Computed values

r2SCAN predicts that Mg5In4Sn2 (Pbam) has an electronic density of states N(EF) with SO coupling of 0.38 per eV per atom.
r2SCAN predicts that YIrBi (P-62m, #189) has an electronic density of states N(EF) with SO coupling of 0.54 per eV per atom.
r2SCAN gives Zr5VSb2 (I4/mcm, #140) an electronic density of states N(EF) with SO coupling of 0.86 per eV per atom.
r2SCAN+rVV10 gives La2Os2Cl (P6_3/mmc, #194) an electronic density of states N(EF) with SO coupling of 0.62 per eV per atom and an atomisation energy per atom including spin-orbit effects of 6.12 eV/atom.
r2SCAN gives SrAuScSe3 (P2_1/m, #11) an electronic density of states N(EF) with SO coupling of 0.006 per eV per atom.
r2SCAN gives Ba3CuSn3 (C2/m, #12) an electronic density of states N(EF) with SO coupling of 0.47 per eV per atom.
r2SCAN gives Mo2Pd4Pt3 (P-1, #2) an electronic density of states N(EF) with SO coupling of 0.72 per eV per atom.
r2SCAN predicts that Ta2Ni2GeSi (Pmc2_1, #26) has an electronic density of states N(EF) with SO coupling of 0.50 per eV per atom.
r2SCAN predicts that Hf4FeCo (I422, #97) has an electronic density of states N(EF) with SO coupling of 0.75 per eV per atom and an atomisation energy per atom including spin-orbit effects of 5.68 eV/atom.
r2SCAN predicts that SrZrTaIr2 (I-4m2, #119) has an electronic density of states N(EF) with SO coupling of 0.55 per eV per atom.
r2SCAN+rVV10 predicts that Tl2SnTe5 (I4/mcm, #140) has an electronic density of states N(EF) with SO coupling of 0.03 per eV per atom.
r2SCAN predicts that ZrTi2Pt9 (P4/mmm, #123) has an electronic density of states N(EF) with SO coupling of 0.17 per eV per atom and an atomisation energy per atom including spin-orbit effects of 6.05 eV/atom.
r2SCAN predicts that Na4CeNp3N8 (R-3m, #166) has an electronic density of states N(EF) with SO coupling of 0.27 per eV per atom.
r2SCAN gives Sr2Pt2Ag (Immm, #71) an electronic density of states N(EF) with SO coupling of 0.32 per eV per atom.
r2SCAN+rVV10 predicts that Y6P2Te3Se (C2/m) has an electronic density of states N(EF) with SO coupling of 0.32 per eV per atom.
r2SCAN+rVV10 predicts that BaSn2Sb2 (I4/mmm) has an electronic density of states N(EF) with SO coupling of 0.49 per eV per atom.